Simulation summary

amorphous InGaZnO4, O atom (bonded to 1 In and 2 Ga; 2.91 Å from the defect) at an O vacancy holding two H (charge 0; as one H on metal and a hydroxyl; the missing O was bonded to 3 In; nearest metals In at 2.0 Å, In at 2.1 Å, In at 2.3 Å, Zn at 3.0 Å and Zn at 3.2 Å) by HSE06 on r²SCAN geometries (remark: such values missed their lab check; a learned potential made the glass; it may ionize in a larger cell; includes a lasting rearrangement of the glass) → C_Q (e²qQ/h) of ¹⁷O 5.97 MHz
gaseous GeCl2(NHMe2), name: dichloro(dimethylamine)germanium by ωB97M-V//ωB97X-D3(BJ) (remark: not checked against measurements) → IP_vert 8.99 eV, first adiabatic ionization energy 8.37 eV, adiabatic electron affinity (anion is a weakly bound complex of fragments) 0.66 eV, anion VDE (anion is a weakly bound complex of fragments) 2.76 eV
gaseous AlMe(OH), name: hydroxo(methyl)aluminium by ωB97M-V//ωB97X-D3(BJ) (remark: not checked against measurements) → IP_vert 7.32 eV, first adiabatic ionization energy 6.45 eV, vertical electron affinity 0.84 eV, electron affinity (adiabatic) 1.10 eV, E(neutral) − E(anion) at the anion's equilibrium geometry 1.31 eV
H2O2 on the silanol-free α-quartz SiO2(0001) surface terminated by Si–O–Si bridges, not dissociated, surface concentration 0.70E14 cm-2 by ωB97M-V//r²SCAN+rVV10 (remark: not checked against measurements) → ΔE_ads (negative means binding) -0.29 eV
brookite TiO2 with 1 Al for Ti and 1 Cl for O in 16 formula units, most stable arrangement identified, P1 cell fully relaxed at 0 GPa by r²SCAN+rVV10 (remark: not checked against measurements; the brookite cell's phonons weren't tested) → average bond length dav of Ti 1.940 Å, effective number of nearest neighbors around Ti 5.5, average bond length dav of Al 1.896 Å, effective number of nearest neighbors around Al 5.3
gaseous WCl5 by PBE0-D3(BJ) (remark: spin-orbit coupling is treated only roughly) → molecular dipole 0.67 D, ε_HOMO -6.97 eV, calculated HOMO-LUMO energy gap 2.32 eV, zero-point vibrational energy 17.0 kJ/mol, standard molar entropy at 298 K 407 J/(mol K), strongest IR band position (harmonic) 369 cm⁻¹
*HCN → *CH + *N on Mo3Si(110) (Si-terminated) by rev-vdW-DF2 → carbon-nitrogen distance in the activated complex (bond being broken) 1.98 Å, absolute value of the transition-state imaginary frequency, frozen slab 489 cm⁻¹, Q_ads^TS (Bader, net) -2.46 e, zero-point vibrational energy correction to the forward reaction barrier -0.07 eV
a-ZrSiO4, reaction Zr-O + H2O → Zr-OH + H-O of one molecule with one Zr-O bond, transition structure for attack on a 2.09 Å bond picked for a low-energy TS, target Zr 5-fold coordinated by O, leaving O 3-fold by Zr at 98° and 149° to the bond by r²SCAN+rVV10 (remark: a learned potential made the glass; other bonds change too; the attacked bond doesn't fully break) → Bader atomic charge Q of the attacked zirconium centre 2.65 e, Bader effective charge of the departing O atom -1.33 e, Bader charge on the O atom of the molecule -1.33 e, Bader charge on the transferred H atom 0.62 e
electron-attachment-induced fragmentation of gaseous Mg(SH) into SH⁻ and a neutral magnesium atom by B2GP-PLYP-D3(BJ)//ωB97X-D3(BJ) (remark: not checked against measurements) → thermochemical onset at 0 K -0.17 eV
Mn segregated to the coincidence interface between Cu(111) and C-terminated 3C-SiC(-1-1-1), 1 solute per 0.72 nm², 13:9 surface unit cell match, twist angle 13.9°, SiC strain -1.4% and -1.4% by DFT (r2SCAN) (remark: not checked against measurements; an idealized interface, with no sites tried inside the SiC) → impurity segregation energy from substitutional solution in bulk copper, energetically most favourable site (negative if bound) -0.72 eV
amorphous HfO2 between TiN(001) electrodes, O vacancy (2.0 Å into the amorphous HfO2 from the electrode's outer plane; nearest its centre are O at 1.7 Å, Hf at 1.7 Å and Hf at 1.8 Å) in a stack by PBEsol on r²SCAN geometries (remark: atoms' shifts narrowly missed their lab check; one small model of the interface; the stack has a lower, rebuilt form) → defect-induced initial-state O 1s core-level shift for one atom 1.7 Å from the defect center 0.90 eV, defect-induced initial-state Hf 4f core-level shift for one atom 1.7 Å from the defect center 0.29 eV, defect-induced initial-state Hf 4f core-level shift for one atom 1.8 Å from the defect center -0.05 eV, defect-induced initial-state Ti 2p core-level shift for one atom 2.1 Å from the defect center -0.60 eV, defect-induced N 1s core-level binding energy shift (initial-state approximation, single atom at 2.8 Å from the defect centre, lower-valued of 2 groups there) 0.00 eV, defect-induced N 1s core-level binding energy shift (initial-state approximation, single atom at 2.8 Å from the defect centre, higher-valued of 2 groups there) 0.17 eV
Ga5Pd13 (C2/m), structure optimized with r2SCAN, axes chosen so that a > c > b by r²SCAN+SOC → average Fermi velocity 5.89 ×10⁵ m/s